Calculated properties

Compound, Space group, System, Functional, Remark, Magnetic moment [μ_B/atom]
Li₄MnNiGe₂S₈, "Amm2, orthorhombic", -, DFT-PBEsol, -, 0.4
Cu₂Co₈In₅Ga, "I4/mmm, tetragonal", -, DFT-PBEsol, -, 0.1
Co₇Ni₂Cu, "P3m1, trigonal", -3.6% uniaxial strain along [0001], DFT-PBEsol, -, 1.2
CrFCl₂, "Immm, orthorhombic", +2% biaxial strain in the (001) plane, TASK, -, 0.8
Fe₂Li₆CuAg, "Cm, monoclinic", -, v2-sregTM, -, 0.5
MnNi₅Cu₂, "I4/mmm, tetragonal", at 8 GPa, DFT-PBEsol, -, 0.6
MnGe₇SeTe₇, "Cm, monoclinic", -, DFT-PBEsol, -, 0.3
Mn₃HgS₄, "Pmm2, orthorhombic", -, SCAN, not the ground state, 1.9
Mn3Ni, P-4m2, -, DFT-PBEsol, -, 0.0
NiPtO₃, "R-3, rhombohedral", -, DFT-PBEsol, -, 0.0
Ca₆Cr₂O, "Fm-3m, cubic", -, DFT-HSE06, not the ground state, 1.1
MoCrSb4, Cm, -1.2% biaxial strain in the (001) plane, DFT-PBEsol, -, 0.0